Simulation summary

Q: What does r2SCAN+rVV10 give for Cu on Zn's site in MgZnSe2 (P-4m2) (an ordered alloy)?
A: The Bader charge of the Cu atom in charge state +1 is 0.61 e, the Bader charge of the Cu atom in charge state 0 is 0.59 e and the Bader charge of the Cu atom in charge state -1 is 0.41 e.

Task: estimate the r2SCAN+rVV10 result for a top Cu atom (originally bonded to 3 Cl) carrying 1 dmpe (dmpe = 1,2-bis(dimethylphosphino)ethane) on CuCl(110) (simulation cell with a 1.60 nm² cross-section parallel to the surface) (remark: the whole slab distorted, so it may not be the real surface).
Answer: Bader atomic charge of Cu 0.51 e, overall QTAIM (Bader) charge of the ligands 0.44 e, displacement of the Cu atom away from the surface 0.84 Å, d_min(Cu–surface) 2.34 Å and CN of Cu to the surface (remaining bonds, excluding ligands) 3